rev-vdW-DF2//r²SCAN+rVV10 predicts that the reaction Mo(CO)6 → Mo(CO)5* + CO at a full inhibitor layer of butylamine (bound by BuNH2 + OH* → C4H10N* + H2O; 3.6 per nm²) on a-Al₂O₃ slab with 7.2 surface OH per nm² (in-plane cell area 1.11 nm²) (remark: not checked against measurements; an unconfirmed saddle; one patch of a glass that a learned potential made; the slab has a lower form) has a ΔE_TS (vs. separated reactants) of 1.03 eV and a barrier height measured from the adsorbed state of 1.33 eV.

ωB97M-V//ωB97X-D3(BJ) gives gaseous C8H9 (SMILES C[CH]c1ccccc1) (remark: not checked against measurements) a first adiabatic ionization energy of 6.73 eV.

a collision-limit estimate on ωB97M-V//PBE0-D3(BJ) gives the gas-phase reaction [AlMe2F]2 → 2 AlMe2F (remark: not checked against measurements) a common logarithm of an upper bound on the high-pressure-limit rate constant in s⁻¹ at 200 °C of 0.5, a common logarithm of an upper bound on the high-pressure-limit rate constant in s⁻¹ at 300 °C of 4.0 and a common logarithm of an upper bound on the high-pressure-limit rate constant in s⁻¹ at 400 °C of 6.4.

ωB97M-V//ωB97X-D3(BJ) predicts that the gas-phase dissociative ionization e⁻ + ZnCp → Zn + Cp⁺ + 2 e⁻ (remark: not checked against measurements; unsure, as CCSD(T) disagrees) has a thermodynamic threshold energy at 0 K of 8.97 eV.

transition-state theory on rev-vdW-DF2//r²SCAN+rVV10 (no better than guessing on published processes) gives the initial uptake of (2,4-dimethylpentadienyl)(ethylcyclopentadienyl)ruthenium after the inhibitor 3-hexyne (100 Pa; a full layer wherever it stays) on bare Ru(0001) versus methylated amorphous SiO2 (a model of SiOCH), with 2.8 Si-CH3 and 1.4 OH per nm² (precursor at 10 Pa) (remark: this method missed its lab check on sticking probabilities; first steps on ideal surfaces, not a film's selectivity; one patch of a glass that a learned potential made; the slab may have a lower form; this approach missed its lab check on selectivity; uptake on Ru(0001) is rough; uptake on SiOCH may be too low) a log10 of the ratio of the uptake rate on Ru(0001) to that on SiOCH at 250 °C of -10.1 and a log10 of the ratio of the uptake rate on Ru(0001) to that on SiOCH at 350 °C of -8.7.

harmonic transition-state theory on r²SCAN+rVV10//rev-vdW-DF2 predicts that H atom transfer from adsorbed SiHOH to the Si-terminated Mo₃Si(110) surface, leaving SiOH* (remark: the same calculation in rev-vdW-DF2 missed its lab check on barriers) has a log10(k_1/s⁻¹), forward step, T = 200 °C of 10.1, a log10(k_1/s⁻¹), forward step, T = 300 °C of 10.7 and a log10(k_1/s⁻¹), forward step, T = 400 °C of 11.1.

PW6B95-D3(BJ)//ωB97X-D3(BJ) gives the reactant complex of the gas-phase reaction Al(CH3CH(CH3)O)(CH3)2 + SiH(OSiH3)3 → AlH(CH3CH(CH3)O)(CH3) + Si(CH3)(OSiH3)3 (singlet; second reactant: a molecular model of a hydride; surface modeled: silica) (remark: not checked against measurements) a H(298 K) − ΣH(free reactants, 298 K) of -100.5 kJ/mol.

ωB97M-V//ωB97X-D3(BJ) predicts that the gas-phase dissociation Mo(CO)3(CNMe)⁻ → Mo(CO)2(CNMe)⁻ + CO (CNMe: methyl isocyanide) (remark: not checked against measurements) has a 0 K dissociation energy of 2.00 eV.

GGA-PBEsol predicts that antipolar o-ZrO₂ (Pbca) doped with 3.12 cat.% Sc and with F on 1.56% of the anion sites (σ = 0, single SQS configuration, Zr₃₁ScO₆₃F) (remark: not checked against measurements) has an energy above the polar orthorhombic phase (Pca2_1) of -10.3 meV per formula unit.

HSE gives an O vacancy (V_O) in alpha-quartz silica (No. 154) (spin-polarized, total moment 1 μB at charge state +1 and 0 μB at charge state 0, not the lowest-energy structure but a metastable one at charge state +1) (remark: one charge is never the lowest (negative U); such barriers missed their lab check, and real ones can be far lower) a classical e⁻ capture barrier (CCD curve crossing, q_initial = +1) of 2.06 eV, a Marcus barrier height for electron trapping at the defect with charge +1 of 2.36 eV, a classical hole-capture energy barrier from the crossing of the configuration-coordinate curves, initial charge 0 of 0.00 eV and a Marcus-theory energy barrier to hole capture, initial charge 0 of 0.03 eV.

rev-vdW-DF2 predicts that the SiH₃ adsorbate on Ru(101̄5) (remark: some starts fell apart, so it may be short-lived) has a net Bader charge of the adsorbate of 0.13 e, a change in work function due to adsorption of one adsorbate per 1.35 nm² of -0.01 eV and a maximum harmonic vibrational wavenumber of the adsorbate of 2138 cm-1.

LDA predicts that wurtzite GaN with La on 16.7% of the cation sites ((0001) film at +2% biaxial strain, one quasi-random Ga40La8N48 cell) (remark: not checked against measurements) has an a lattice parameter of 3.351 Å and a unit-cell edge c of 5.205 Å.

r²SCAN predicts that hydrogen interstitial (H_i) in amorphous In-Ga oxide with In:Ga = 1:5 (charge -1 (hydroxyl), O–Ga bond lengths 1.88 and 1.97 Å, H to next O 1.49 Å) (remark: a learned potential made the glass; this method's wavenumbers just missed their lab check) has a calculated harmonic O-H stretch frequency of 2449 cm-1, an oxygen–hydrogen bond length of 1.032 Å and a Bader charge of the hydrogen atom of 0.65 e.

LAK on r²SCAN geometries gives an O atom (bonded to 1 In, 1 Ga and 2 Zn; 2.71 Å from the defect) at an O vacancy holding one H (charge -1; as H on metal; the missing O was bonded to 1 Ga and 2 Zn; nearest metals Ga at 1.8 Å, Zn at 2.1 Å, In at 2.5 Å, Zn at 3.0 Å and Zn at 3.4 Å) in amorphous InGaZnO4 (remark: such values missed their lab check; a learned potential made the glass; metals trap two of the electrons, and in HSE06 such forms are almost never as stable as charge +1; includes a lasting rearrangement of the glass) a ¹⁷O NMR quadrupolar coupling parameter C_Q of 1.90 MHz.

transition-state theory on r²SCAN+rVV10 predicts that the reaction Hf(NO3)4 → HfN4O12* (with its ring open) on bare Cu(111) (0.88 nm² cell, gas at 10 Pa) (remark: this method missed its lab check on sticking probabilities; an upper limit; no saddle was found; the adsorbed molecule has a nearly broken bond) has a log10(r_net / s⁻¹) per site at 150 °C, competing reactions neglected of 4.1, a log10(r_net / s⁻¹) per site at 250 °C, competing reactions neglected of 4.0, a log10(r_net / s⁻¹) per site at 350 °C, competing reactions neglected of 4.0 and a log10(r_net / s⁻¹) per site at 450 °C, competing reactions neglected of 4.0.

ωB97X-D3(BJ) predicts that gaseous Rh(PF3)4⁻ (singlet, anion of: tetrakis(trifluorophosphine)rhodium) has a ZPVE of 1.126 eV.

RPBE gives a Si dangling bond with three Si back-bonds in the near-interface region of Si(001) covered by SiO₂ (0.7 Å into the Si from interface 2, total charge 0, reaction: Si• + H2 → Si-H + H) (remark: one path at one site in one model; the released atom ends up bonded, not free; an end point may not be fully relaxed; more than one step, with one saddle converged; the same calculation in HSE06 missed its lab check) an E_a (forward) of 1.34 eV and an E_a,rev of 1.11 eV.

r²SCAN gives Sn-substituted GaAs (F-43m, 1.56% Sn occupancy on the Ga site, 3.4×10²⁰ cm⁻³) (periodic dopants in the neutral charge state, lattice vectors of the r2SCAN-relaxed undoped host) (remark: not checked against measurements) a SOC-induced change in E_F − E_CBM (undoped host, rigid-band approximation, same electron concentration) of -0.001 eV.

harmonic transition-state theory on optB88-vdW//rev-vdW-DF2 predicts that the reaction Al(CH3CH(CH2)CH3)2(iPr-amd)* → Al(CH3CH(CH2)CH3)(iPr-amd)* + CH3CH(CH2)CH3* on Al/Co-terminated CoAl(110) (iPr-amd: N,N'-diisopropylacetamidinate) (remark: the same calculation in rev-vdW-DF2 missed its lab check on barriers; further bonds break past the saddle) has a log10(k_1/s⁻¹), forward step, T = 200 °C of 12.3, a log10(k_1/s⁻¹), forward step, T = 300 °C of 12.5, a log10(k_1/s⁻¹), forward step, T = 400 °C of 12.6, a log10 k_b (s⁻¹ per site, unit coverages) at 300 °C of 1.2 and a log10 of the reaction probability per incident gas molecule at 300 °C of 0.0.

rev-vdW-DF2 predicts that SiC(ads) on Si-terminated MoSi₂(112), tetragonal phase (remark: the surface itself rearranges) has a shortest interfacial C–Si bond, adsorbate C to surface Si of 1.83 Å, a shortest interfacial C–Mo bond, adsorbate C to surface Mo of 2.30 Å, a shortest Si(adsorbate)–Si(surface) bond length of 2.45 Å, a shortest interfacial Si–Mo bond, adsorbate Si to surface Mo of 2.71 Å and a carbon–silicon bond length in the adsorbate of 1.90 Å.

r²SCAN ΔSCF gives a defect pair of a H interstitial and a Ge vacancy (Hᵢ–V_Ge) in tetragonal germanium dioxide (charge -3, atom: Ge with 6 O at 1.76 to 2.00 Å, 2.7 Å from the defect) (remark: such values missed their lab check) a Ge 2p XPS chemical shift relative to the defect-free host of -1.52 eV, a Ge 2p initial-state CLS vs. defect-free bulk of -1.53 eV and a final-state contribution to the Ge 2p core-level shift relative to the perfect crystal of 0.01 eV.

LDA on r²SCAN+rVV10 geometries predicts that a freestanding HfO₂ membrane with (110) faces and 8 cation layers, derived from the monoclinic P21/c polymorph (each surface carrying 1 added HF per 38 Å²) (remark: not checked against measurements) has an E_surf (mean of both faces, relative to the crystal and free HF at 0 K) of 0.6 J m⁻², an E − E_ref (ref.: bulk monoclinic P21/c with isolated HF at 0 K) of 181.6 meV per cation and an integral adsorption energy per HF, starting from the uncovered film (negative for exothermic uptake) of -2.610 eV.

rev-vdW-DF2 on r²SCAN+rVV10 geometries gives the reaction La-O + HF → La-F + H-O of one molecule with one La-O bond in a-LaAlO₃ (one scissile bond of 2.22 Å chosen for a low-energy product, 6 O around the attacked La, 3 La around the leaving O at 118° and 127° to the scissile bond) (remark: the same calculation in r2SCAN+rVV10 missed its lab check on reaction energies; a learned potential made the glass; other bonds change too; the search is unsure in glasses with a metal; the molecule falls apart with no barrier; the attacked bond doesn't fully break) a net reaction energy E_rxn (reference: molecule in vacuum and empty glass matrix, negative values favorable) of -2.29 eV.

rev-vdW-DF2 gives the AlF₃ adsorbate on the Al/Rh-terminated RhAl(110) facet (remark: this method missed its lab check on binding energies) a harmonic Gibbs free energy of adsorption at 10 Pa and 200 °C of -0.74 eV, a harmonic Gibbs free energy of adsorption at 10 Pa and 300 °C of -0.49 eV and a harmonic Gibbs free energy of adsorption at 10 Pa and 400 °C of -0.23 eV.